We ran r2SCAN + T-matrix and Boltzmann transport on Gd on Si's site in 3C-SiC [F-43m] (charge -1, no free-carrier scattering, 1e20 defects/cm³) (remark: this method missed its lab check on dopants that give free carriers; the defect's scattering is probably a little low) and found that its mode-averaged phonon-defect scattering rate at 2 THz with only the interatomic force constants (IFCs) perturbed is 0.42 ns⁻¹, its mode-averaged phonon-defect scattering rate at 3 THz with only the interatomic force constants (IFCs) perturbed is 2.6 ns⁻¹, its mode-averaged phonon-defect scattering rate at 4 THz with only the interatomic force constants (IFCs) perturbed is 13 ns⁻¹, its mode-averaged phonon-defect scattering rate at 6 THz with only the interatomic force constants (IFCs) perturbed is 250 ns⁻¹, its mode-averaged phonon-defect scattering rate at 8 THz with only the interatomic force constants (IFCs) perturbed is 160 ns⁻¹ and its mode-averaged phonon-defect scattering rate at 12 THz with only the interatomic force constants (IFCs) perturbed is 43 ns⁻¹.